Compound, Space group, Method, Remark, Enthalpy of formation [eV per atom], measured
HgCd4Te5, #82, r²SCAN, -, -0.49, -
MoIr, #187, r²SCAN, -, -0.20, -
Ag2Ga2Se3Te, P3m1, PBE+D3(BJ), -, -0.04, -
In4NP3, #160, r²SCAN, -, -0.17, -
Sr2TiSnO6, #25, GGA-PBE, -, -2.66, -
Ga3AlB2N6, Amm2, PET-OMAD-S (machine-learned potential), doubtful: it includes the strain energy of another functional's geometry, -0.46, -
PbLa2ZrO6, #14, r²SCAN, doubtful: it includes the strain energy of another functional's geometry, -3.15, -
Cd3ZnSeTe3, #160, r²SCAN, -, -0.59, -
In2BAsSb2, #156, DFT-LDA, -, 0.21, -
ZrVO4, P-3m1, DFT-LDA, doubtful: it includes the strain energy of another functional's geometry, -2.90, -
Sn3Si5, Amm2, GGA-PBEsol, -, 0.15, -
Pb2SnTi3O9, P-3m1, r²SCAN+rVV10, -, -2.53, -
AuCoSn2, Imm2, DFT-LDA, -, -0.14, -
Al4P3As, #38, r²SCAN+rVV10, doubtful: it includes the strain energy of another functional's geometry, -0.69, -
Pt2HgSe3, #164, MACE-MPA-0 (machine-learned potential), -, -0.35, -
Cd2InGaO5, #194, GGA-PBE, -, -1.37, -
Rb2KScF6, #87, r²SCAN, -, -3.58, -
TiN (titanium mononitride), -, PET-OMAD-S (machine-learned potential), -, -1.97, "formation enthalpy = -338 kJ/mol (cubic, 298 K)"
HfZrO4 (hafnium zirconate), #88, GGA-PBE, doubtful: it includes the strain energy of another functional's geometry, -3.47, -
TaO2 (tantalum(IV) oxide), #141, r²SCAN, -, -2.80, -
TaNb2TiN4, #160, revPBE, -, -1.23, -
Cs2CuCl4 (cesium tetrachlorocuprate(II)), #139, SevenNet-l3i5 (machine-learned potential), -, -1.40, -
Li3VTe4, #221, PET-OMat-S (machine-learned potential), -, 0.03, -
GaAlAsSb, #25, revPBE, doubtful: it includes the strain energy of another functional's geometry, -0.26, -